First-principles data

Compound & Space group & Theory & Computed electronic band gap [eV] \\
\hline
orthorhombic LiSbO3 & Pnna, orthorhombic & hybrid DFT (HSE06) & 4.28 \\
Ti2Ga2Al & P4/m & DFT (r2SCAN) & 0.00 \\